DFT results

- polar orthorhombic ZrO2 (space group Pca2₁), film orientation (001), biaxial strain ε = 0%: r2SCAN+rVV10 unit-cell volume per cation site 33.90 Å3, mean anion polar displacement (fluorite reference) 0.288 Å, (σxx + σyy)/2 with z along the plane normal, tensile positive 0.0 GPa
- strontium-doped ZrO2 in the polar Pca2_1 phase, Sr on 3.12% of cation sites with compensating V_O on 1.56% of O sites, (001) layer under equibiaxial strain of +2%, one Zr31SrO63 special quasi-random cell, domain-wall-free switching with interchange of spacer and polar sublayers: r2SCAN+rVV10 cell volume per cation at the saddle point 35.33 Å3, computed bandgap energy (at the transition state) 3.95 eV
- single Pd-for-Ti substitution 1.0 Å under the terminating Si plane of C54 TiSi2(111), indices refer to a cell with a < b < c: rev-vdW-DF2 (remark: this method missed its lab check on pure metals; the clean surface is partly reconstructed) Pd_Ti defect formation energy with chemical potentials from solid Pd and solid Ti 0.57 eV, energy of the impurity at this site relative to the same kind of site 4.7 Å deep (negative means more stable here) -1.06 eV
- c-boron arsenide, Si incorporated on the B sublattice (Si_{B}), charge +1, defect conc. 1E20 cm-3, w/o free-carrier scattering: HSE06 (partly with r2SCAN force constants) + T-matrix and Boltzmann transport (remark: the same calculation in r2SCAN missed its lab check on dopants that give free carriers) mean phonon-defect scattering rate at 1.5 THz (force-constant perturbation only) 0.040 ns⁻¹, mean phonon-defect scattering rate at 2 THz (force-constant perturbation only) 0.14 ns⁻¹, mean phonon-defect scattering rate at 3 THz (force-constant perturbation only) 1.0 ns⁻¹, mean phonon-defect scattering rate at 4 THz (force-constant perturbation only) 9.4 ns⁻¹, mean phonon-defect scattering rate at 6 THz (force-constant perturbation only) 38 ns⁻¹, mean phonon-defect scattering rate at 8 THz (force-constant perturbation only) 12 ns⁻¹
- H-terminated Si(001)-(2×1) except at the reaction site, reaction Si2H5* → SiH* + SiH4(g) (elimination from an adsorbed fragment; the group's SiH3 leaves with one of its own H atoms) at the two atoms of one dimer (Si-Si2H5 and Si-H), 2.36 nm² surface cell: r2SCAN+rVV10 d(Si–H) at the TS (bond formed) 1.51 Å, R(Si-Si) in the transition-state geometry, bond broken 3.18 Å, R(Si-H) in the transition-state geometry, bond broken 2.19 Å, lower bound on the imaginary mode frequency at the first-order saddle point 66 cm⁻¹
- bare α-Al2O3(0001), O atom (bonded to C, and to Al of the surface) of intact adsorbed EtCOOH, coverage 0.73 per nm²: PBEsol ΔSCF on r2SCAN+rVV10 geometries (remark: at best metastable, as a reacted form is lower; less sure, as electrons probably drifted into a level that the hole pulls down) O 1s XPS peak position on a binding-energy scale zeroed at the adsorbate-free surface's vacuum level and calibrated with one measured line 539.37 eV, binding energy offset of the oxygen 1s photoemission peak from the substrate's own peak 3.91 eV
- the gas-phase reaction TaF5(thf) → TaF5 + THF, thf: tetrahydrofuran: ωB97M(2)//PBE0-D3(BJ) (remark: not checked against measurements) enthalpy of bond dissociation at 298 K 128.5 kJ/mol
- gallium(III) nitride (GaN), Li_{i} diffusion, path: the lowest for long-range travel along one line, charge +1: DFT-r2SCAN (remark: a rival form or path lies close; not checked against measurements) migration energy Em at ΔV/V0 = -1.5% (hydrostatic) 1.191 eV, migration energy Em at ΔV/V0 = +1.5% (hydrostatic) 1.134 eV, diffusion barrier at -2% equibiaxial strain in the (001) plane 1.351 eV, diffusion barrier at +2% equibiaxial strain in the (001) plane 0.986 eV, activation energy for migration with uniaxial stress along [100] giving -1% strain 1.193 eV, activation energy for migration with uniaxial stress along [100] giving +1% strain 1.132 eV
- amorphous Si3N4, surface groups: 4.3 NH2/nm² + 4.3 NH/nm², reaction N-H* + Ru(EtCp)2 → N-Ru(EtCp)* + EtCpH (Ru(EtCp)2 = bis(ethylcyclopentadienyl)ruthenium) at a full inhibitor layer of butyltrihydroxysilane (bound by Si(nBu)(OH)3 + NH2* → SiC4H11O3* + NH3; 3.4 per nm²), surface cell area 1.16 nm², p = 10 Pa: transition-state theory on HSE06-D3(BJ)//r2SCAN+rVV10 (remark: not checked against measurements; from a constrained structure, not a true saddle; its edge-sharing tetrahedra may be unusually reactive; one patch of a glass that a learned potential made; the slab has a lower form; with estimated vibrations) log10 of the rate constant from the adsorbed state in s⁻¹ at 250 °C -50.2
- Cl abstraction from Cp2ScCl* by AlH3* yielding Cp2Sc* and AlH3Cl* on the Al/Sc termination of Al3Sc(111): harmonic transition-state theory on r2SCAN+rVV10//rev-vdW-DF2 (remark: the same calculation in rev-vdW-DF2 missed its lab check on barriers; a lower path, on which other bonds change too, may exist; only an estimate, as no saddle converged) log₁₀(k1/s⁻¹), forward step, per site with θ = 1 for each adsorbed reactant, T = 200 °C 5.3, log₁₀(k1/s⁻¹), forward step, per site with θ = 1 for each adsorbed reactant, T = 300 °C 6.5, log₁₀(k1/s⁻¹), forward step, per site with θ = 1 for each adsorbed reactant, T = 400 °C 7.4, 300 °C reverse rate constant per site at unit coverages, log10(k/s⁻¹) 10.5
- a-InGaZnO (In:Ga:Zn = 1:2:1), O atom (bonded to 2 Ga and 1 Zn; 3.80 Å from the defect) at interstitial H (charge -1; as H on metal; nearest metals Ga at 1.5 Å, Ga at 2.7 Å, In at 2.8 Å, Ga at 3.0 Å and Ga at 3.0 Å): HSE06 on r2SCAN geometries (remark: such values missed their lab check; a learned potential made the glass; usually not the lowest form at this charge; includes a lasting rearrangement of the glass) C_Q(¹⁷O) 5.81 MHz
- Mo(110), with half a layer of O in threefold hollows (2×1), F atom (bonded to 2 Mo of the surface; F-surface Mo 2.09 to 2.12 Å; one of 2 alike) of reacted NF3 (split into N (on Mo) and 3 × F (on Mo)), coverage 0.89 per nm²: RPBE ΔSCF on r2SCAN+rVV10 geometries (remark: not checked against measurements; other products may be lower) F 1s binding energy shift relative to F bonded to N in gas-phase NF3 (work function of the adsorbate-free surface added) -5.89 eV
- vacuum-separated HfO2 (011) slab containing 8 cation planes and constructed from the non-centrosymmetric orthorhombic structure (space group Pca2_1), c as the polar axis, biaxial strain of -1.5%, no adsorbates, positive and negative faces defined by the unrelaxed slab's polarization: r2SCAN+rVV10 (remark: this method missed its lab check; the film left that phase as it relaxed, and what it became depends on the search) cation layer 1–2 spacing change vs. bulk (layer 1 at the positive polar face) -34.7 %, cation layer 2–3 spacing change vs. bulk (layer 1 at the positive polar face) 38.4 %, cation layer 3–4 spacing change vs. bulk (layer 1 at the positive polar face) -27.2 %, cation layer 4–5 spacing change vs. bulk (layer 1 at the positive polar face) 33.3 %, cation layer 5–6 spacing change vs. bulk (layer 1 at the positive polar face) -27.2 %, cation layer 6–7 spacing change vs. bulk (layer 1 at the positive polar face) 38.4 %
- underdense amorphous InGaZnO4 of density 5.53 g/cm³, O atom (bonded to 3 In and 1 Zn; 2.65 Å from the defect) at an O vacancy holding one H (charge +1; as H on metal; the missing O was bonded to 3 In and 1 Zn; nearest metals In at 1.8 Å, In at 2.5 Å, In at 2.8 Å, In at 2.9 Å and Zn at 3.0 Å): DFT-r2SCAN (remark: not checked against measurements; a learned potential made the glass; without the cell's charged background, about 0.2 eV higher per unit of positive charge; with the core hole its sign may differ) initial-state O 1s core-level shift (CLS) from the mean O binding energy in the defect-free film 0.51 eV, initial-state contribution to the O 1s binding energy shift, referenced to the same atom with no defect present 0.27 eV
- SrTiO3 (perovskite, 4 f.u. cell, 1 Ba in place of Sr), (001) film clamped to the lattice of SrRuO3, space group Pm, pseudocubic axes a ≤ b: DFT-PBEsol (remark: the same calculation in PBEsol on the r2SCAN+rVV10 structure missed its lab check; for one orientation of the dopants) optical dielectric constant ε_opt (E ∥ a) 6.28, electronic dielectric constant ε∞ along b 6.28, c-axis electronic dielectric constant 5.97
- β-Ga2O3 (space group C2/m), vacancy of O next to a vacancy of O, on the O site with 3 Ga neighbours at a mean 1.91 Å and the O site with 3 Ga neighbours at a mean 1.87 Å, net spin 0 μB at charge +2 and 1 μB at charge +1: DFT-r2SCAN (remark: one charge is never the lowest (negative U); from an extrapolated curve; such barriers missed their lab check, and real ones can be far lower) classical electron-capture energy barrier from the crossing of the configuration-coordinate curves, initial charge +2 0.09 eV, ΔEb for e⁻ capture (Marcus), initial charge state +2 0.09 eV
- AlN (wurtzite), Mg content 16.7% and Hf content 16.7% of cation sites, (0001) epitaxial film, +3% biaxial strain, alloy modeled by one Al32Mg8Hf8N48 SQS: r2SCAN+rVV10 (remark: not checked against measurements) longitudinal wave velocity along the c axis at constant electric displacement 7.28 km s⁻¹
- amorphous In-Ga-Zn oxide (In:Ga:Zn = 2:1:1), In atom (bonded to 6 O at 2.11 to 2.43 Å), defect-free, quenched sample 7: HSE06 on r2SCAN geometries (remark: such values missed their lab check, which had only other elements; a learned potential made the glass) quadrupole coupling constant C_Q of ¹¹⁵In -144 MHz
- bare Ru(0001), reaction Hf(NMe2)4 → Hf(NMe2)3* + NMe2* (Hf(NMe2)4 = tetrakis(dimethylamido)hafnium) at a full inhibitor layer of ethanethiol (bound by EtSH → C2H5S* + ½ H2; 6.3 per nm²), less one molecule per cell,, 1.57 nm² cell: rev-vdW-DF2//r2SCAN+rVV10 (remark: not checked against measurements; a structure isn't fully relaxed; from a constrained structure, not a true saddle; the inhibitors move aside, over an unknown barrier) apparent barrier (transition state vs. separated reactants) 3.03 eV, reaction barrier from the adsorbed state 3.58 eV, increase in TS energy caused by the inhibitor, relative to the uninhibited surface, each at its best site 5.59 eV
- Σ5 (210)[001] symmetric tilt coincidence-site-lattice boundary in CsCl-type NiAl with Ni occupying the Al site, substitutional at Al, d = 2.1 Å from the GB plane, antisite coverage 1 per 0.73 nm²: DFT-r2SCAN (remark: not checked against measurements) segregation energy relative to a substitutional site in bulk NiAl (negative = favorable segregation) 0.08 eV
- bromellite (beryllia), Ge incorporated on the Be sublattice (Ge_{Be}), charge state +2, free-carrier scattering neglected, defect concentration 1 × 10²⁰ cm⁻³, directionally averaged: HSE06 (partly with r2SCAN force constants) + T-matrix and Boltzmann transport (remark: the same calculation in r2SCAN missed its lab check on dopants that give free carriers; the defect's scattering is probably a little low) lattice thermal conductivity κL at 300 K including only the force-constant perturbation of the defect 238 W/m-K
- the reaction cyclo[CH(SiH3)CHCHCHCH]* → (Cp)* + SiH3* on Si-terminated hexagonal MoSi2(10-11): harmonic transition-state theory on RPBE//rev-vdW-DF2 (remark: the surface itself rearranges) log10 k_fwd (s⁻¹) at 200 °C -6.9, log10 k_fwd (s⁻¹) at 300 °C -3.5, log10 k_fwd (s⁻¹) at 400 °C -1.1, 300 °C reverse rate constant per site at unit coverages, log10(k/s⁻¹) -4.3, reactive sticking coefficient at 300 °C (log10) -20.2
- pentatitanium trisilicide (Ti5Si3) (space group P63/mcm, hexagonal), Al incorporated on the Si sublattice (Al_{Si}): DFT-r2SCAN (remark: not checked against measurements) Al impurity formation energy, referenced to bulk Al and bulk Si 1.37 eV
- α-cristobalite SiO2(101) with 4.9 single silanols per nm², reaction O-H* + SiHCl3 → O-SiHCl2* + HCl (first ligand exchange), 1.63 nm² cell: RPBE//r2SCAN+rVV10 (remark: not checked against measurements) E_ads of the unreacted molecule (negative = bound) 0.20 eV, reaction energy ΔE, separated reactants → separated products -0.04 eV, reaction energy from separated reactants to adsorbed products, before desorption -0.07 eV, ΔE_des of the gaseous product 0.03 eV
- a-InGaZnO (In:Ga:Zn = 2:2:1), Ga atom (bonded to 4 O; 2.65 Å from the defect) at interstitial H (charge -1; as a hydroxyl; nearest metals Zn at 2.2 Å, In at 2.5 Å, In at 2.6 Å, Ga at 2.7 Å and Zn at 2.7 Å): DFT-r2SCAN (remark: such values missed their lab check; a learned potential made the glass; metals trap two of the electrons, and in HSE06 such forms are almost never as stable as charge +1; includes a lasting rearrangement of the glass) ⁷¹Ga NMR quadrupolar coupling parameter C_Q 14.4 MHz, asymmetry parameter η of the electric field gradient tensor 0.49
- gas-phase reaction BH2Me → BHMe + H: a collision-limit estimate on ωB97M(2)//PBE0-D3(BJ) (remark: not checked against measurements) maximum possible log10 k∞ at 200 °C, k∞ in s⁻¹ -31.5, maximum possible log10 k∞ at 300 °C, k∞ in s⁻¹ -23.1, maximum possible log10 k∞ at 400 °C, k∞ in s⁻¹ -17.2
- AlMe2Cl adsorbed on fluorinated anatase TiO2(001), with 4.7 terminal F per nm², molecularly adsorbed at 0.78 per nm²: r2SCAN+rVV10 (remark: not checked against measurements; the real surface's reconstruction is left out; counts from the monomer, though the vapour can be largely dimers) Ead (negative values indicate attraction to the surface) -1.66 eV
- gaseous PtOF2⁻, doublet, anion of: difluorooxoplatinum: ωB97X-D3(BJ) Hirshfeld partial charge on platinum 0.24 e, Hirshfeld partial charge on oxygen -0.42 e, Hirshfeld (stockholder) charge of each F atom -0.41 e, Hirshfeld spin population ρ_spin(Pt) 0.46, Hirshfeld spin population ρ_spin(O) 0.50, Hirshfeld spin population on each F atom 0.02
- gas-phase dissociative ionization e⁻ + SH(NEt2) → SH⁺ + NEt2 + 2 e⁻: PBE0-D3(BJ)//ωB97X-D3(BJ) (remark: not checked against measurements) Eth (thermochemical, 0 K) 12.77 eV
- dissociative ionization of gaseous OsO3F2 into OsO2F2 + O⁺ + 2 e⁻ by electron impact: r2SCAN-D4//ωB97X-D3(BJ) (remark: not checked against measurements) Eth (thermochemical, 0 K) 17.82 eV
- one Ir adatom on the Cu(111) surface biaxially compressed by 3%: transition-state theory on r2SCAN+rVV10 (remark: not checked against measurements; only a scale, as the barrier is under 3 kT) Γ_hop per path in the easiest direction at 250 °C 2.1e+11 s⁻¹, Γ_hop per path in the easiest direction at 400 °C 3.5e+11 s⁻¹
- interstitial B at the B20 CoSi(001)/Ti-terminated TiN(111) interface, solute coverage 1 atom per 1.15 nm², 6:15 coincidence cell, 0° rotation, TiN strained 1.5% and -2.4%: RPBE (remark: not checked against measurements; an idealized interface, with no sites tried inside the TiN; the interface was relaxed in a higher electronic state) ΔE_seg for the preferred segregation site, vs an interstitial site in bulk CoSi (<0 = bound) -2.65 eV